1. LuScS2BrCl (Pmm2): DFT (LDA) shear modulus (Hill average) 20.85 GPa, Young's modulus (Hill average) 51.29 GPa, Poisson's ratio (Hill average) 0.230
2. CNSn2Zr4 (P-3m1): PET-OMat-S (machine-learned potential) shear modulus (Hill average) 70.65 GPa, Young's modulus (Hill average) 179.3 GPa, elastic constant C11 208.3 GPa, elastic constant C12 88.95 GPa, elastic constant C13 83.72 GPa, elastic constant C33 234.4 GPa
3. BiLu3O3 (C2/m): MACE-MPA-0 (machine-learned potential) (remark: doubtful: it relaxed to a cell whose proportions differ from the given one's by over 8%) shear modulus (Hill average) 36.21 GPa, Young's modulus (Hill average) 95.87 GPa, highest zone-centre vibration of the computed cell 468.8 cm⁻¹, Poisson's ratio (Hill average) 0.324, longitudinal speed of sound in a polycrystal 3.675 km/s, transverse speed of sound in a polycrystal 1.876 km/s
4. BaIrO6Si (P312): DFT-PBEsol (remark: doubtful) shear modulus (Hill average) 39.37 GPa, Young's modulus (Hill average) 105.7 GPa, elastic constant C11 224.1 GPa, elastic constant C12 124.8 GPa, elastic constant C13 61.00 GPa, elastic constant C33 131.1 GPa